| Compound | Case | Functional | Remark | Result |
|---|---|---|---|---|
| bare TiN(100) | (cyclopentadienyl)tris(dimethylamido)zirconium adsorbed on a full inhibitor layer of butanethiol (bound by BuSH → C4H9S* + ½ H2; 5.6 per nm²), 1.78 nm² cell, gas at 10 Pa | transition-state theory on r²SCAN+rVV10 | not checked against measurements; the reference layer relaxed to a lower form; with estimated vibrations | log10 of the fractional coverage of physisorbed or chemisorbed intact molecules in equilibrium with the gas at 250 °C, not counting reactions -10.6 |
| hydroxylated m-ZrO2(-111) surface (4.5 bridging OH/nm²) | bis(acetylacetonato)dioxomolybdenum adsorbed, supercell area 1.33 nm², p_gas = 10 Pa | transition-state theory on rev-vdW-DF2//r²SCAN+rVV10 | not checked against measurements; includes a rearrangement of the surface | log10 of the fractional coverage of physisorbed or chemisorbed intact molecules in equilibrium with the gas at 250 °C, not counting reactions -1.7 |
| amorphous HfO2 with 6.7 OH per nm² | reaction [C2H5O]* + Hf(MeCp)2Me(OMe) → Me* + [C2H5O]Hf(MeCp)2(OMe) (Hf(MeCp)2Me(OMe) = methoxo(methyl)bis(methylcyclopentadienyl)hafnium) at a full inhibitor layer of ethanol (bound by EtOH + OH* → C2H5O* + H2O; 5.9 per nm²), less one molecule per cell,, 1.19 nm² cell, gas at 10 Pa | transition-state theory on optB88-vdW//r²SCAN+rVV10 | not checked against measurements; from a constrained structure, not a true saddle; one patch of a glass that a learned potential made; with estimated vibrations | log10 of the rate constant from the adsorbed state in s⁻¹ at 250 °C -17.3 |
| model SiOCH: methylated a-SiO2, 2.8 Si-CH3 nm⁻², 1.4 OH nm⁻² | reaction O-H* + Mn(iPr-amd)2 → O-Mn(iPr-amd)* + HiPr-amd (Mn(iPr-amd)2 = bis(N,N'-diisopropylacetamidinato)manganese) at a full inhibitor layer of (dimethylamino)trimethylsilane (bound by SiMe3(NMe2) + H* → SiC3H9* + C2H7N; 0.7 per nm²), 1.45 nm² surface unit cell | ωB97M-V//r²SCAN+rVV10 | not checked against measurements; from a constrained structure, not a true saddle; one patch of a glass that a learned potential made; the slab may have a lower form | ETS relative to the separated reactants -0.88 eV; activation energy from the adsorbed state 0.25 eV |